Calculations on B20 osmium monosilicide with DFT (PBE) yield a frequency of the lowest Γ-point optical mode (negative values denote imaginary frequencies) of 123.2 cm⁻¹.
With PBEsol+D3, we obtain for hexagonal Li3P (P63/mmc) (-1% biaxial strain in the (0001) plane) a frequency of the lowest Γ-point optical mode (negative values denote imaginary frequencies) of 129.9 cm⁻¹.
Calculations on vacancy-ordered double perovskite cesium tellurium iodide with DFT (PBEsol) yield a frequency of the lowest Γ-point optical mode (negative values denote imaginary frequencies) of 12.17 cm⁻¹.
Calculations on WC-type tantalum nitride (+2.25% uniaxial strain along [1-100]) with r2SCAN meta-GGA yield a frequency of the lowest Γ-point optical mode (negative values denote imaginary frequencies) of 504.9 cm⁻¹.